Within SevenNet-l3i5 (machine-learned potential), tetragonal Ni-Cu-Al compound Ni₂CuAl [P4/mmm, No. 123] is found to have an atomic volume of 11 Å3/atom.

Within PET-OMat-S (machine-learned potential), hexagonal La₂PtPdP₂ (lanthanum platinum palladium phosphide) [P-6m2, No. 187] ((0001)-plane biaxial strain: -1%) is found to have an atomic volume of 21 Å3/atom.